| Crystal | System | Method | Remark | Nuclear quadrupole coupling constant C_Q of ¹⁷O [MHz] |
|---|---|---|---|---|
| amorphous InGaZnO4 (cooled at 3 K/ps) | O atom (bonded to 1 In and 2 Ga; 2.82 Å from the defect) at an O vacancy holding one H (charge +1; as H on metal; the missing O was bonded to 3 In and 1 Zn; nearest metals In at 2.1 Å, In at 2.1 Å, In at 2.5 Å, Zn at 2.7 Å and Ga at 3.1 Å) | LAK on r²SCAN geometries | such values missed their lab check; a learned potential made the glass | 5.37 |